Computed values

We ran DFT (PBEsol) on NaYAsBr (space group P4/mmm) (biaxially strained by -3% in the (001) plane, cell otherwise fixed) and found that its mean distance to the closest neighbouring atom is 2.774 Å, its min. Na–1NN distance is 2.774 Å and its d_max from Na to its first coordination shell is 2.987 Å. When Li2O (space group Fm-3m) (+3.6% biaxial strain in the (001) plane, other dimensions held) is calculated with DFT (PBE), the mean distance to the closest neighbouring atom is 2.052 Å, the min. Li–1NN distance is 2.052 Å and the d_max from Li to its first coordination shell is 2.052 Å. When Fe5Co3Pt2 (space group P4/mmm) (biaxially strained by -3% in the (001) plane, cell otherwise fixed) is calculated with DFT (PBEsol), the mean distance to the closest neighbouring atom is 2.439 Å, the min. Fe–1NN distance is 2.342 Å and the d_max from Fe to its first coordination shell is 2.930 Å. When a sheet of In3GaSe3S (+1.2% biaxial strain in its plane) is calculated with DFT (PBE), the mean distance to the closest neighbouring atom is 2.575 Å, the vertical distance between the top and bottom atoms is 5.257 Å, the min. Ga–1NN distance is 2.513 Å and the d_max from Ga to its first coordination shell is 2.670 Å.